DFT results

[PET-MAD-S 1.6 (machine-learned potential)] Rb2AsGeH in #11: energy of formation = -0.4 eV per atom